Relaxed structures from a DFT study of Hf on Si's site near the interface of monoclinic HfO2(001) on amorphous SiO2

They can include metastable forms and reference structures, such as a clean host or a free molecule. Learned potentials proposed many of the starting structures, and made any amorphous part.

A periodic cell (Hf51O178Si38, charge -2), relaxed in r2SCAN:
267
Lattice="11.4649 0 0 0.1224 11.5557 0 0 0 26.6217" pbc="T T T"
O 3.306 11.284 0.015
O 10.358 1.949 0.122
O 9.949 5.209 0.11
O 0.818 4.064 0.199
O 7.759 6.442 0.217
O 2.737 8.509 0.187
O 7.922 9.032 0.164
O 5.992 4.102 0.318
O 2.778 2.261 0.602
O 0.501 9.256 0.556
O 7.388 0.233 0.657
Hf 5.641 11.338 0.674
Hf 9.932 9.072 1.034
Hf 3.413 6.713 1.152
O 5.308 6.859 1.166
Hf 0.647 2.321 1.288
Hf 7.565 4.534 1.265
Hf 9.075 0.835 1.415
Hf 4.616 3.117 1.434
Hf 6.885 7.848 1.635
Hf 2.36 10.119 1.558
Hf 11.495 5.418 1.706
O 1.12 0.295 1.783
O 8.185 2.692 1.781
O 3.515 4.792 1.817
O 5.827 9.623 1.817
O 10.396 7.229 1.905
O 5.453 1.406 2.378
O 10.083 10.688 2.43
O 3.295 8.392 2.624
O 7.791 6.065 2.693
O 1.727 6.346 2.705
O 3.876 10.978 2.715
O 10.704 1.661 2.779
O 1.1 3.648 2.758
O 6.23 4.053 2.839
O 8.558 8.692 2.753
O 8.124 0.59 3.319
O 1.245 9.747 3.286
O 3.674 2.885 3.407
O 10.536 5.28 3.543
O 6.024 7.63 3.599
Hf 0.212 0.02 3.656
Hf 7.116 2.321 3.666
Hf 2.601 4.628 3.732
Hf 4.883 9.323 3.701
Hf 9.468 6.989 3.761
Hf 3.986 1.025 4.046
Hf 10.849 3.338 4.103
Hf 1.79 7.946 4.127
Hf 8.661 10.32 4.094
Hf 6.328 5.7 4.24
O 1.949 0.804 4.42
O 6.65 10.119 4.435
O 8.821 3.117 4.469
O 4.327 5.477 4.496
O 11.227 7.72 4.497
O 5.874 1.321 5.066
O 10.543 10.559 5.071
O 1.326 3.632 5.218
O 8.239 5.949 5.242
O 3.673 8.245 5.182
O 11.149 1.465 5.348
O 4.368 10.716 5.33
O 6.582 3.793 5.405
O 2.017 6.098 5.395
O 8.935 8.411 5.403
O 1.386 8.975 5.946
O 3.608 1.975 5.992
O 10.492 4.314 6.049
O 8.283 11.289 5.968
O 5.957 6.576 6.148
Hf 1.591 1.76 6.282
Hf 8.492 4.07 6.346
Hf 10.863 8.655 6.316
Hf 6.28 10.987 6.28
Hf 3.918 6.378 6.364
Hf 9.914 0.425 6.702
Hf 5.318 2.754 6.717
Hf 3.125 9.668 6.731
Hf 0.758 5.046 6.78
Hf 7.714 7.359 6.816
O 2.122 11.44 7.049
O 8.939 2.221 7.119
O 4.32 4.52 7.123
O 6.692 9.13 7.092
O 11.275 6.854 7.196
O 6.222 1.06 7.683
O 10.892 10.289 7.665
O 1.663 3.357 7.777
O 8.588 5.657 7.84
O 4.013 7.976 7.791
O 4.78 10.551 7.935
O 0.101 1.311 7.965
O 7.019 3.647 8.011
O 2.44 5.949 8.034
O 9.351 8.218 8.045
O 2.021 9.318 8.523
O 8.856 0.107 8.552
O 4.316 2.462 8.595
O 11.18 4.736 8.673
O 6.695 7.069 8.742
Hf 7.919 1.886 8.893
Hf 5.675 8.829 8.929
Hf 1.102 11.127 8.866
Hf 3.317 4.223 8.959
Hf 10.241 6.535 9.052
Hf 4.72 0.613 9.284
Hf 9.398 9.848 9.348
Hf 0.18 2.905 9.38
Hf 7.118 5.219 9.438
Hf 2.509 7.574 9.432
O 2.718 0.272 9.682
O 7.401 9.584 9.71
O 5.098 4.929 9.847
O 9.644 2.475 9.874
O 0.537 7.153 9.901
O 11.275 10.139 10.223
O 6.608 0.849 10.267
O 2.045 3.177 10.343
O 4.435 7.747 10.407
O 7.343 3.312 10.549
O 8.973 5.429 10.469
O 5.143 10.245 10.513
O 0.47 1.008 10.559
O 2.821 5.615 10.626
O 9.695 7.955 10.718
O 4.337 1.603 11.109
O 2.123 8.878 11.109
O 8.98 10.967 11.157
O 11.268 3.874 11.286
Hf 2.33 1.217 11.533
O 6.712 6.116 11.534
Hf 9.232 3.646 11.597
Hf 4.715 5.945 11.602
Hf 7.072 10.47 11.589
Hf 0.13 8.294 11.681
Hf 6.149 2.207 11.792
Hf 10.761 11.551 11.829
Hf 3.859 9.485 11.896
Hf 1.584 4.589 12.018
Hf 8.429 7.027 12.316
O 7.532 8.754 12.339
O 3.042 11.162 12.392
O 5.013 3.851 12.479
O 1.469 6.922 12.563
O 11.022 9.861 12.733
O 9.649 1.663 12.818
O 7.214 0.68 12.897
O 2.548 2.891 12.878
O 4.016 7.756 13.024
O 7.614 3.089 13.066
O 9.392 4.922 13.129
O 10.49 7.088 13.126
O 5.485 10.509 13.087
O 0.698 0.676 13.159
O 3.302 5.423 13.247
Si 4.017 3.101 13.543
Si 2.725 6.91 13.572
O 4.775 1.593 13.656
Si 8.254 1.719 13.654
O 0.526 4.812 13.661
Si 10.636 5.621 13.907
Si 5.042 0.034 14.244
O 8.045 6.914 14.307
O 1.614 9.822 14.264
Si 0.843 11.288 14.457
O 3.947 3.599 15.038
O 2.307 7.394 15.069
O 3.96 10.958 15.09
O 10.812 11.033 15.089
O 8.2 1.688 15.285
O 6.136 0.242 15.41
O 10.497 5.521 15.519
Si 1.599 8.781 15.517
O 8.949 9.105 15.481
O 1.563 0.413 15.695
Si 8.175 7.673 15.695
O 11.506 8.606 15.887
Si 10.34 9.745 15.964
Si 6.891 1.386 16.243
O 6.713 7.933 16.323
Si 2.915 11.088 16.294
O 5.995 2.739 16.466
Si 4.608 3.597 16.493
O 2.398 9.586 16.694
O 4.776 5.16 16.861
O 8.921 6.881 16.936
Si 10.211 5.92 17.043
O 3.489 2.948 17.453
O 10.193 10.23 17.485
O 3.453 0.286 17.552
O 4.522 7.746 17.579
O 7.223 0.773 17.706
O 11.455 6.73 17.697
Si 6.043 8.326 17.721
Si 4.097 6.208 17.904
O 6.284 9.909 17.892
O 2.5 6.077 17.968
O 10.03 4.641 18.068
Si 3.079 1.665 18.326
O 1.5 1.642 18.628
Si 7.028 11.082 18.722
Si 1.141 6.406 18.771
Si 10.054 10.523 19.049
O 6.615 7.633 19.085
O 4.722 5.802 19.334
O 10.746 0.314 19.394
O 8.461 10.651 19.37
Si 10.698 4.327 19.539
O 3.973 1.754 19.649
O 0.645 5.125 19.629
O 1.359 7.671 19.736
Si 0.38 1.424 19.78
O 10.999 2.785 19.858
O 10.758 9.336 19.903
O 5.968 11.431 19.888
Si 6.059 6.415 19.999
O 7.214 5.288 20.077
Si 0.732 8.916 20.534
O 1.819 10.129 20.458
Si 4.82 0.844 20.674
O 9.711 4.803 20.718
O 1.173 1.014 21.15
Si 8.24 5.019 21.307
O 3.677 0.036 21.529
O 5.8 1.823 21.479
O 5.598 6.865 21.488
Si 2.198 11.267 21.575
O 7.698 3.687 22.106
O 5.178 4.293 22.066
O 0.518 8.541 22.094
O 8.273 6.401 22.179
Si 6.202 3.078 22.403
Si 5.211 5.809 22.665
O 1.729 10.663 23.016
O 3.812 6.152 23.314
Si 0.729 9.423 23.443
Si 7.735 6.685 23.7
O 6.365 5.835 23.804
O 6.01 2.485 23.901
O 10.775 9.946 23.962
O 1.729 5.028 24.155
O 10.094 0.825 24.349
O 7.385 8.161 24.268
O 10.999 3.231 24.482
O 8.941 5.991 24.544
O 8.284 10.523 24.508
O 3.434 1.481 24.607
Si 3.252 5.295 24.591
O 1.304 8.48 24.611
O 4.095 3.923 24.826
Si 9.808 10.892 24.845
Si 4.741 2.446 24.915
Si 10.983 1.827 25.229
Hf 0.149 4.933 25.259
Si 7.326 9.469 25.298
O 5.918 10.166 25.637
O 1.029 1.259 25.67
O 3.411 6.143 25.904
Si 2.658 1.135 26.009
O 10.004 7.861 25.962
Si 9.181 6.503 26.083
Si 1.256 8.171 26.204
O 5.162 1.783 26.351
O 0.859 6.628 26.535
O 9.976 10.85 26.456

A periodic cell (Hf51O178Si38, charge +1, net moment 1 μB), relaxed in HSE06:
267
Lattice="11.4649 0 0 0.1224 11.5557 0 0 0 26.6217" pbc="T T T"
O 10.446 1.949 0.04
O 2.847 8.653 0.038
O 0.541 4.048 0.054
O 7.935 8.861 0.098
O 3.396 11.357 0.068
O 1.175 6.741 0.242
O 6.11 4.179 0.275
O 9.738 5.192 0.412
O 2.72 2.337 0.488
O 0.555 9.308 0.496
O 7.405 0.302 0.581
O 5.421 7.07 0.638
Hf 5.64 11.432 0.685
Hf 3.523 6.784 0.86
Hf 9.969 9.02 0.984
Hf 0.731 2.217 1.216
Hf 7.737 4.493 1.181
Hf 9.081 0.802 1.376
Hf 4.693 3.216 1.386
Hf 2.379 10.096 1.527
Hf 0.117 5.578 1.587
Hf 6.786 7.985 1.639
O 1.149 0.296 1.747
O 3.589 4.935 1.736
O 8.28 2.699 1.782
O 5.843 9.743 1.864
O 10.581 7.335 1.978
O 5.434 1.454 2.326
O 7.733 6.165 2.382
O 10.09 10.69 2.382
O 0.898 3.756 2.546
O 3.255 8.34 2.521
O 10.775 1.736 2.713
O 8.582 8.662 2.708
O 3.837 10.961 2.749
O 6.286 4.024 2.789
O 1.626 6.255 2.849
O 8.099 0.554 3.239
O 3.531 2.865 3.212
O 10.291 5.103 3.201
O 1.229 9.735 3.25
O 5.848 7.56 3.429
Hf 0.309 11.548 3.638
Hf 7.124 2.298 3.666
Hf 2.593 4.622 3.701
Hf 9.47 6.964 3.697
Hf 4.81 9.343 3.718
Hf 3.942 1.056 4.014
Hf 10.834 3.349 4.149
Hf 1.747 7.928 4.116
Hf 8.634 10.302 4.082
Hf 6.288 5.684 4.153
O 1.909 0.793 4.385
O 6.627 10.005 4.448
O 8.832 3.024 4.495
O 4.304 5.378 4.475
O 11.199 7.559 4.547
O 5.836 1.318 5.005
O 10.516 10.555 5.025
O 1.283 3.639 5.099
O 8.188 5.927 5.082
O 3.623 8.251 5.132
O 11.133 1.465 5.32
O 4.354 10.721 5.323
O 6.583 3.778 5.364
O 2.054 6.075 5.416
O 8.933 8.381 5.365
O 3.573 2.044 5.884
O 10.474 4.387 5.937
O 1.341 8.967 5.903
O 8.253 11.311 5.895
O 5.938 6.608 6.018
Hf 1.572 1.736 6.274
Hf 8.459 4.053 6.332
Hf 10.833 8.615 6.333
Hf 6.257 10.959 6.278
Hf 3.914 6.355 6.369
Hf 9.88 0.417 6.696
Hf 5.295 2.751 6.704
Hf 3.085 9.652 6.729
Hf 0.753 5.062 6.785
Hf 7.678 7.349 6.78
O 2.116 11.442 7.026
O 8.954 2.237 7.124
O 4.355 4.535 7.138
O 6.71 9.132 7.104
O 11.297 6.853 7.229
O 6.185 1.048 7.638
O 10.855 10.277 7.626
O 1.631 3.348 7.706
O 8.55 5.654 7.75
O 3.983 7.957 7.751
O 0.083 1.285 7.939
O 4.766 10.515 7.917
O 7.003 3.622 7.978
O 2.432 5.91 8.037
O 9.338 8.185 8.039
O 8.796 0.072 8.5
O 4.261 2.428 8.525
O 1.99 9.296 8.495
O 11.133 4.7 8.608
O 6.639 7.027 8.662
Hf 7.893 1.871 8.892
Hf 5.65 8.804 8.932
Hf 1.069 11.107 8.864
Hf 3.307 4.204 8.971
Hf 10.216 6.505 9.066
Hf 4.685 0.593 9.274
Hf 9.355 9.835 9.349
Hf 0.141 2.888 9.369
Hf 7.084 5.201 9.423
Hf 2.47 7.549 9.446
O 2.689 0.251 9.657
O 7.377 9.507 9.747
O 9.62 2.431 9.868
O 5.083 4.893 9.859
O 0.509 7.096 9.921
O 6.571 0.838 10.241
O 11.231 10.13 10.188
O 2.002 3.176 10.302
O 8.945 5.362 10.385
O 4.407 7.735 10.382
O 0.451 0.987 10.544
O 7.318 3.289 10.518
O 5.125 10.225 10.507
O 2.819 5.594 10.636
O 9.68 7.883 10.763
O 4.301 1.617 11.057
O 2.09 8.822 11.104
O 8.953 10.944 11.133
O 11.236 3.875 11.252
Hf 2.308 1.206 11.518
O 6.709 6.129 11.531
Hf 9.201 3.628 11.579
Hf 4.702 5.921 11.62
Hf 7.05 10.442 11.608
Hf 0.102 8.228 11.72
Hf 6.113 2.194 11.78
Hf 10.743 11.522 11.826
Hf 3.832 9.461 11.888
Hf 1.535 4.588 12.034
O 3.001 11.133 12.341
Hf 8.41 7.032 12.413
O 7.528 8.759 12.42
O 5 3.857 12.479
O 1.453 6.852 12.575
O 11.011 9.825 12.705
O 9.623 1.637 12.791
O 2.529 2.888 12.843
O 7.185 0.666 12.873
O 7.601 3.065 13.024
O 3.986 7.709 13
O 9.343 4.924 13.111
O 5.435 10.506 13.085
O 0.675 0.64 13.159
O 10.489 7.05 13.22
O 3.283 5.381 13.273
Si 3.984 3.117 13.533
O 4.769 1.608 13.594
Si 8.234 1.699 13.629
Si 2.707 6.87 13.591
O 0.466 4.76 13.676
Si 10.577 5.553 13.971
Si 5.02 0.061 14.224
O 1.583 9.8 14.284
O 8.14 6.921 14.423
Si 0.811 11.264 14.466
O 3.887 3.524 15.052
O 2.286 7.385 15.073
O 10.775 10.996 15.066
O 3.908 11.087 15.079
O 8.183 1.688 15.256
O 6.121 0.254 15.381
O 10.421 5.316 15.597
Si 1.619 8.784 15.554
O 1.484 0.378 15.736
O 8.982 9.11 15.672
Si 8.29 7.64 15.831
O 11.553 8.649 16.05
Si 10.378 9.787 16.069
Si 6.877 1.394 16.216
Si 2.888 11.117 16.306
O 5.987 2.746 16.439
Si 4.59 3.578 16.485
O 6.824 7.789 16.475
O 2.493 9.575 16.679
O 4.74 5.15 16.814
O 9.132 6.89 17.049
Si 10.328 5.819 17.125
O 3.518 2.956 17.513
O 10.294 10.407 17.548
O 3.365 0.31 17.597
O 0.302 6.404 17.594
O 7.199 0.794 17.684
O 4.65 7.684 17.778
Si 6.159 8.307 17.827
O 6.363 9.895 17.882
Si 4.309 6.116 18.034
Si 3.069 1.691 18.383
O 10.047 4.739 18.408
O 2.754 5.959 18.411
O 1.496 1.76 18.748
Si 7.04 11.108 18.706
Si 1.284 6.388 18.866
Si 10.07 10.672 19.104
O 6.818 7.714 19.203
O 5.235 5.603 19.261
O 8.476 10.758 19.388
O 10.716 0.482 19.517
O 1.306 7.803 19.604
O 3.963 1.733 19.712
Si 10.781 4.429 19.823
Si 0.426 1.492 19.924
O 0.67 5.304 19.942
O 5.945 11.399 19.856
O 10.754 9.483 19.972
Si 6.357 6.435 20.055
O 11.136 2.912 20.199
O 7.659 5.501 20.335
Si 0.73 8.987 20.511
O 1.838 10.174 20.484
Si 4.836 0.798 20.688
O 1.225 1.027 21.271
O 9.991 4.824 21.311
O 5.869 1.739 21.49
O 5.686 6.824 21.483
O 3.716 0.008 21.591
Si 2.24 11.25 21.64
Si 8.362 5.027 21.691
O 5.294 4.237 21.944
O 0.554 8.489 22.05
O 7.784 3.59 22.195
Si 6.252 3.007 22.38
Si 5.119 5.738 22.539
O 8.285 6.183 22.818
O 3.619 5.972 22.988
O 1.739 10.594 23.052
Hf 11.377 4.555 23.252
Si 0.739 9.338 23.426
O 6.015 2.497 23.896
O 1.659 4.814 23.862
O 5.994 5.798 23.896
O 10.776 9.839 23.953
O 11.111 2.904 24.114
Si 7.343 6.615 24.109
O 10.071 0.706 24.346
O 7.057 8.174 24.287
Si 3.144 5.226 24.372
O 10.438 5.646 24.439
O 8.27 10.391 24.48
O 3.473 1.431 24.552
O 1.284 8.359 24.582
O 4.004 3.895 24.721
Si 9.785 10.771 24.812
Si 4.723 2.462 24.856
Si 11.044 1.682 25.15
Si 7.245 9.441 25.306
O 8.066 6.06 25.454
O 1.075 1.15 25.621
O 3.304 6.163 25.62
O 5.917 10.227 25.709
Si 9.673 6.209 25.75
Si 2.711 1.13 25.957
O 10.153 7.697 26.011
Si 1.339 8.206 26.19
O 5.122 1.889 26.336
O 9.945 10.78 26.427

A periodic cell (Hf51O178Si38), relaxed in HSE06:
267
Lattice="11.4649 0 0 0.1224 11.5557 0 0 0 26.6217" pbc="T T T"
O 2.735 8.448 0.096
O 7.864 8.907 0.115
O 3.386 11.282 0.052
O 10.504 1.845 0.178
O 0.614 4.033 0.279
O 6.194 4.141 0.329
O 9.678 5.321 0.352
O 0.541 9.242 0.519
O 2.834 2.263 0.567
O 7.448 0.231 0.679
O 5.449 7.027 0.651
Hf 5.681 11.408 0.701
Hf 3.591 6.731 0.948
Hf 9.948 9.049 1.006
Hf 7.812 4.486 1.216
Hf 0.805 2.221 1.282
Hf 9.132 0.792 1.429
Hf 4.758 3.174 1.407
Hf 2.377 10.049 1.514
Hf 0.07 5.538 1.628
Hf 6.806 7.978 1.641
O 1.175 0.253 1.776
O 8.326 2.688 1.828
O 3.674 4.885 1.808
O 5.825 9.704 1.877
O 10.584 7.336 1.984
O 5.468 1.436 2.38
O 7.746 6.165 2.414
O 10.115 10.686 2.436
O 3.298 8.337 2.541
O 0.899 3.745 2.675
O 1.69 6.273 2.706
O 8.578 8.664 2.722
O 10.828 1.714 2.774
O 6.322 4.01 2.83
O 3.836 10.946 2.759
O 10.252 5.07 3.189
O 8.142 0.558 3.309
O 3.549 2.842 3.256
O 1.244 9.699 3.251
O 5.856 7.544 3.443
Hf 7.146 2.288 3.702
Hf 2.617 4.599 3.693
Hf 9.469 6.963 3.697
Hf 4.824 9.334 3.725
Hf 0.341 11.523 3.659
Hf 3.963 1.027 4.033
Hf 1.766 7.906 4.108
Hf 8.652 10.297 4.109
Hf 10.862 3.318 4.196
Hf 6.305 5.672 4.162
O 1.929 0.779 4.41
O 8.853 3.016 4.53
O 4.32 5.369 4.49
O 11.219 7.524 4.543
O 6.642 10.009 4.454
O 5.857 1.301 5.04
O 8.2 5.921 5.099
O 3.632 8.232 5.14
O 10.54 10.538 5.056
O 1.314 3.622 5.16
O 4.365 10.705 5.334
O 11.152 1.456 5.354
O 6.599 3.765 5.39
O 2.054 6.061 5.37
O 8.952 8.368 5.363
O 3.595 2.01 5.916
O 1.356 8.952 5.892
O 8.271 11.279 5.935
O 10.488 4.394 5.952
O 5.947 6.589 6.037
Hf 1.594 1.726 6.297
Hf 8.473 4.043 6.349
Hf 10.85 8.604 6.329
Hf 6.268 10.95 6.29
Hf 3.924 6.342 6.361
Hf 9.899 0.403 6.719
Hf 5.311 2.737 6.719
Hf 3.096 9.636 6.732
Hf 0.773 5.048 6.794
Hf 7.69 7.338 6.784
O 2.124 11.42 7.035
O 8.97 2.227 7.139
O 4.356 4.52 7.137
O 6.708 9.112 7.096
O 11.315 6.845 7.228
O 10.871 10.256 7.642
O 6.201 1.034 7.66
O 1.646 3.336 7.735
O 8.562 5.646 7.762
O 3.994 7.944 7.754
O 4.775 10.506 7.92
O 0.101 1.271 7.953
O 7.016 3.612 7.993
O 2.44 5.903 8.021
O 9.347 8.177 8.023
O 8.826 0.071 8.522
O 4.279 2.423 8.542
O 1.996 9.28 8.491
O 11.145 4.692 8.611
O 6.658 7.023 8.671
Hf 7.907 1.86 8.903
Hf 5.66 8.795 8.931
Hf 1.084 11.094 8.872
Hf 3.316 4.194 8.971
Hf 10.226 6.5 9.058
Hf 4.696 0.583 9.283
Hf 0.154 2.879 9.378
Hf 7.091 5.196 9.433
Hf 2.483 7.54 9.445
Hf 9.371 9.814 9.354
O 2.699 0.245 9.659
O 7.383 9.528 9.72
O 9.631 2.425 9.873
O 5.087 4.886 9.857
O 0.52 7.089 9.915
O 11.249 10.121 10.198
O 6.581 0.833 10.253
O 2.014 3.17 10.312
O 8.955 5.369 10.391
O 4.418 7.727 10.381
O 0.459 0.98 10.543
O 7.33 3.282 10.527
O 5.131 10.22 10.504
O 2.824 5.592 10.625
O 9.686 7.906 10.72
O 4.311 1.608 11.064
O 2.105 8.825 11.092
O 8.963 10.937 11.134
O 11.245 3.863 11.251
Hf 2.311 1.202 11.523
O 6.707 6.109 11.51
Hf 9.209 3.618 11.585
Hf 4.701 5.917 11.619
Hf 7.055 10.449 11.597
Hf 0.107 8.242 11.701
Hf 6.121 2.19 11.79
Hf 10.746 11.524 11.826
Hf 3.845 9.459 11.89
Hf 1.545 4.586 12.031
O 3.014 11.13 12.338
Hf 8.404 7.021 12.377
O 7.511 8.746 12.364
O 4.998 3.851 12.478
O 1.454 6.866 12.563
O 11.013 9.828 12.702
O 9.627 1.642 12.793
O 2.532 2.884 12.843
O 7.197 0.664 12.874
O 7.605 3.063 13.034
O 3.994 7.705 12.993
O 0.689 0.653 13.137
O 9.34 4.935 13.085
O 5.448 10.505 13.08
O 10.476 7.061 13.165
O 3.276 5.388 13.263
Si 3.989 3.102 13.533
O 4.772 1.597 13.593
Si 8.239 1.698 13.641
Si 2.704 6.88 13.583
O 0.462 4.774 13.651
Si 10.575 5.575 13.936
Si 5.026 0.05 14.229
O 1.592 9.825 14.262
O 8.074 6.927 14.356
Si 0.82 11.286 14.454
O 3.887 3.525 15.041
O 10.775 11.035 15.037
O 2.282 7.409 15.056
O 3.916 11.055 15.071
O 8.186 1.684 15.263
O 6.127 0.257 15.379
O 10.398 5.381 15.537
Si 1.601 8.805 15.533
O 8.961 9.122 15.526
O 1.503 0.409 15.705
Si 8.23 7.676 15.755
O 11.521 8.671 15.965
Si 10.338 9.795 15.995
Si 6.875 1.398 16.226
Si 2.888 11.129 16.296
O 5.985 2.752 16.422
O 6.771 7.883 16.394
Si 4.593 3.595 16.476
O 2.449 9.601 16.672
O 4.759 5.17 16.766
O 9.041 6.919 16.967
Si 10.257 5.865 17.072
O 3.51 2.981 17.491
O 0.172 6.563 17.55
O 10.192 10.365 17.481
O 3.384 0.336 17.562
O 7.186 0.798 17.69
O 4.584 7.719 17.651
Si 6.091 8.333 17.768
Si 4.209 6.162 17.927
O 6.309 9.919 17.872
O 2.634 6.014 18.148
O 10.005 4.724 18.237
Si 3.046 1.712 18.354
O 1.472 1.743 18.675
Si 7.013 11.107 18.712
Si 1.204 6.393 18.772
O 6.69 7.7 19.147
Si 10.042 10.629 19.052
O 5.008 5.67 19.24
O 10.714 0.421 19.425
O 8.449 10.724 19.371
O 1.319 7.755 19.611
O 3.942 1.755 19.676
Si 10.703 4.424 19.704
O 0.649 5.22 19.732
Si 0.363 1.506 19.836
O 10.745 9.429 19.883
O 5.924 11.417 19.86
O 11.006 2.875 19.994
Si 6.177 6.449 20.025
O 7.405 5.467 20.318
O 1.817 10.161 20.441
Si 0.717 8.961 20.471
Si 4.802 0.831 20.669
O 9.805 4.911 20.962
O 1.167 1.031 21.181
O 5.499 6.87 21.444
O 5.825 1.79 21.451
O 3.667 0.04 21.553
Si 8.332 5.058 21.578
Si 2.186 11.275 21.573
O 5.239 4.245 22.04
O 0.513 8.53 22.022
O 7.756 3.634 22.162
Si 6.261 3.025 22.372
Si 5.071 5.778 22.55
O 8.245 6.25 22.694
O 1.696 10.641 23.004
O 3.616 5.976 23.152
Si 0.709 9.378 23.382
O 6.108 2.384 23.864
O 5.988 5.928 23.864
O 10.752 9.862 23.948
O 1.975 4.375 24.044
Si 7.36 6.715 23.987
O 7.096 8.287 24.198
O 10.14 0.734 24.389
O 10.435 5.896 24.434
O 11.029 3.089 24.496
Si 3.338 5.08 24.489
O 8.273 10.497 24.535
O 3.553 1.461 24.618
O 1.287 8.429 24.556
Si 9.809 10.808 24.838
Si 4.884 2.391 24.9
O 4.364 3.905 24.915
Hf 0.411 4.747 25.059
Si 11.055 1.71 25.248
Si 7.246 9.492 25.287
O 8.001 6.194 25.384
O 1.125 1.197 25.684
Si 9.58 6.386 25.692
O 5.905 10.265 25.693
O 3.217 5.989 25.786
Si 2.755 1.108 25.988
O 10.018 7.884 25.998
Si 1.229 8.134 26.138
O 5.264 1.806 26.381
O 0.818 6.591 26.511
O 9.97 10.79 26.46
